DFT results

Calculations on rhombohedral Nb₃V₃Ru₂ (No. 160) with r2SCAN+rVV10 yield a volume of 14.9 Å3/atom.
Calculations on Ti3N2O3 (Cmc21) (+2.4% biaxial strain in the (001) plane, other dimensions held) with SCAN (remark: doubtful) yield a me* of 1.88 m₀.
Calculations on monoclinic Cd₄SSe₂Te (No. 6) (+2% (001) biaxial strain, out-of-plane dimension fixed) with r2SCAN meta-GGA yield a hole effective mass (harmonic mean over directions) of 0.263 m₀ and a direction-averaged in-plane stress σip (positive for tension) of 2.060 GPa.
Calculations on hexagonal Cd₂SSe (No. 186) with Stillinger-Weber (force field) yield a volume of 26.2 Å3/atom.
With GLLB-SC, we obtain for trigonal Zn₂SeTe (No. 156) (-2.4% strain applied along the [0001] axis) a hole effective mass (harmonic mean over directions) of 0.299 m₀.
Calculations on cubic TiNi₃ (No. 221) (fixed TiPt₃ cell) with r2SCAN meta-GGA yield a C44 of 45.22 GPa, a maximum atom-resolved spin moment of 0.000 μB, a Hill-averaged Poisson ratio of 0.097, a longitudinal acoustic velocity (polycrystalline average) of 3.922 km s⁻¹, a vt (polycrystal) of 2.620 km s⁻¹ and a Debye temperature from elastic wave velocities of 344.9 K.
Calculations on tetragonal Cs₂Sn₂Cl₃Br₃ (No. 99) with DFT (PBEsol) yield a me* of 0.41 m₀.
Calculations on orthorhombic Nb₂P₅ (No. 62) ((001) biaxial strain, ε = -1%) with DFT (PBE) yield a volume of 15.8 Å3/atom.
Calculations on orthorhombic Ba₂OBr₂ (No. 65) with DFT (PBEsol) yield a theoretical band-gap energy of 2.98 eV.
With PW91, we obtain for rhombohedral LiFe₆Ga₄ (No. 166) ((0001) biaxial strain, ε = -1.5%) a magnetic moment of 1.02 μ_B/atom.
Calculations on orthorhombic NbRu₂IrO₈ (No. 35) (+1% strain applied along the [001] axis) with SevenNet-l3i5 (machine-learned potential) yield a volume of 11.2 Å3/atom.
With DFT-LDA, we obtain for monoclinic GeHf₂N₄ (No. 6) a me* of 0.42 m₀.